First-principles data

Zr4S2Se5Te (P3m1) by rVV10 -> lowest optical phonon frequency at Γ (imaginary shown as negative) 17.18 cm-1
tetragonal Al2Te3 (I4_1md, no. 109) by DFT-LDA -> lowest optical phonon frequency at Γ (imaginary shown as negative) 33.29 cm-1
hexagonal FeGe (P6/mmm), -2.4% uniaxial strain along [1-100] by DFT (PBEsol) -> lowest optical phonon frequency at Γ (imaginary shown as negative) 127.3 cm-1
tetragonal HfPtAg (I4mm, no. 107) by HSE06 hybrid DFT -> lowest optical phonon frequency at Γ (imaginary shown as negative) 115.5 cm-1
tetragonal CsMg4PAs2 (P4/mmm, no. 123), 4.5 GPa by HSE06 hybrid DFT -> lowest optical phonon frequency at Γ (imaginary shown as negative) 65.96 cm-1
monoclinic VPtSSe3 (Pm, no. 6) by rVV10 -> lowest optical phonon frequency at Γ (imaginary shown as negative) 88.00 cm-1
BeCd2SeTe2 (P3m1) by DFT-LDA -> lowest optical phonon frequency at Γ (imaginary shown as negative) 25.33 cm-1
trigonal Al6N2P3As (P3m1, no. 156) by r2SCAN meta-GGA -> lowest optical phonon frequency at Γ (imaginary shown as negative) 55.48 cm-1
NiAs-type AlAs (P6_3/mmc, no. 194), (0001) in-plane biaxial strain of +1.2% by GFN1-xTB (tight binding) (remark: doubtful: it relaxed to a cell whose proportions differ from the given one's by over 8%) -> lowest optical phonon frequency at Γ (imaginary shown as negative) 117.6 cm-1
monoclinic Mg5NbO6 (C2/m, no. 12) by r2SCAN meta-GGA -> lowest optical phonon frequency at Γ (imaginary shown as negative) 136.9 cm-1
monoclinic ScSeF (C2/m, no. 12), using the InSeF cell parameters by SevenNet-l3i5+D3(BJ) (machine-learned potential) -> lowest optical phonon frequency at Γ (imaginary shown as negative) 56.51 cm-1
trigonal RbInSbH (P3m1, no. 156) by r2SCAN meta-GGA -> lowest optical phonon frequency at Γ (imaginary shown as negative) 64.89 cm-1
cubic NbCo2Cu (Fm-3m, no. 225), using the NbCo2Al cell parameters by r2SCAN meta-GGA -> lowest optical phonon frequency at Γ (imaginary shown as negative) 150.6 cm-1
CrB-type ScSi by DFT (PBEsol) -> lowest optical phonon frequency at Γ (imaginary shown as negative) 187.6 cm-1
rhombohedral Mg2HgZn2Se5 (R3m, no. 160), +2% strain applied along the [11-20] axis by HSE06 hybrid DFT -> lowest optical phonon frequency at Γ (imaginary shown as negative) 23.81 cm-1
cubic W2MoRu (Fm-3m, no. 225), using the Nb2MoRu cell parameters by PET-OMAD-S (machine-learned potential) -> lowest optical phonon frequency at Γ (imaginary shown as negative) 50.17 cm-1
trigonal ZnCd2Se3 (P3m1, no. 156), -3% strain applied along the [0001] axis by HSE06 hybrid DFT -> lowest optical phonon frequency at Γ (imaginary shown as negative) 23.71 cm-1
Ge4CuSSe4 (R3m) by MACE-MPA-0 (machine-learned potential) -> lowest optical phonon frequency at Γ (imaginary shown as negative) 13.60 cm-1
trigonal SrOs2O6 (P-31m, no. 162) by DFT (PBEsol) -> lowest optical phonon frequency at Γ (imaginary shown as negative) 103.9 cm-1
tetragonal KZn2AlO4 (I-42m, no. 121) by MACE-MPA-0 (machine-learned potential) -> lowest optical phonon frequency at Γ (imaginary shown as negative) 131.3 cm-1
cubic TiAg2In (F-43m, no. 216) by PET-OMAD-S (machine-learned potential) -> lowest optical phonon frequency at Γ (imaginary shown as negative) 123.8 cm-1
rhombohedral SbAlSe3 (R3m, no. 160) by MACE-MPA-0+D3(BJ) (machine-learned potential) -> lowest optical phonon frequency at Γ (imaginary shown as negative) 56.06 cm-1
ScPt2Zn3 (P6/mmm) by HISS -> lowest optical phonon frequency at Γ (imaginary shown as negative) 49.58 cm-1
orthorhombic Pt5Pd (Cmmm, no. 65), under +3% shear between [001] and [100] by r2SCAN meta-GGA -> lowest optical phonon frequency at Γ (imaginary shown as negative) 99.84 cm-1
KRbAl2S4 (Pm) by r2SCAN+D3(BJ) (remark: doubtful: it relaxed to a cell whose proportions differ from the given one's by over 8%) -> lowest optical phonon frequency at Γ (imaginary shown as negative) 55.30 cm-1, average electronic part of the relative permittivity 3.189, long-wavelength index of refraction (isotropic average) 1.786
rhombohedral Ba3Mg3Sb2AsH3 (R3, no. 146) by r2SCAN meta-GGA -> lowest optical phonon frequency at Γ (imaginary shown as negative) 67.59 cm-1
hexagonal PtCo2Cu3 (P-6m2, no. 187) by DFT (PBEsol) -> lowest optical phonon frequency at Γ (imaginary shown as negative) 46.41 cm-1
cubic KNaTa2O6 (Fm-3m, no. 225), (001) in-plane biaxial strain of -1.5% by DFT (PBEsol) -> lowest optical phonon frequency at Γ (imaginary shown as negative) -112.5 cm-1
tetragonal Sr2NbO4 (I4/mmm, no. 139), +2% strain applied along the [110] axis by HSEsol -> lowest optical phonon frequency at Γ (imaginary shown as negative) 80.71 cm-1
cuprite Cu2O, under +3% shear between [110] and [001] by DFT (PBEsol) -> lowest optical phonon frequency at Γ (imaginary shown as negative) 66.26 cm-1
Li3PSe4 (Pmn21), at 3 GPa by r2SCAN meta-GGA -> lowest optical phonon frequency at Γ (imaginary shown as negative) 36.18 cm-1, average electronic part of the relative permittivity 4.842, long-wavelength index of refraction (isotropic average) 2.200
orthorhombic Sr2Mg2HfScPt4 (C222, no. 21) by r2SCAN meta-GGA -> lowest optical phonon frequency at Γ (imaginary shown as negative) 66.78 cm-1